Simulation summary

a one-monolayer-thick SnS nanosheet adopting the SnS structure type (in a form with the polar displacement turned along the zigzag axis, on the polar form's lattice) was studied in r²SCAN (remark: not checked against measurements), where its energy relative to the polar form equals 215.86 meV per 4-atom cell.